Simulation summary

crystal; symmetry; functional; result
Rb₄AuHCl₂; No. 10; DFT-PBEsol; "Voigt–Reuss–Hill shear modulus 7.02 GPa; E_VRH 17.96 GPa; Voigt-Reuss-Hill Poisson ratio ν_VRH 0.279; longitudinal sound speed in the polycrystalline material 2.511 km s⁻¹; shear sound speed (polycrystalline) 1.391 km s⁻¹"
Ca2RhZn3; R-3m; PET-MAD-S 1.6 (machine-learned potential); "Voigt–Reuss–Hill shear modulus 24.87 GPa; E_VRH 66.73 GPa; elastic constant C11 93.40 GPa; elastic constant C12 53.93 GPa; elastic constant C13 54.34 GPa; elastic constant C33 127.2 GPa"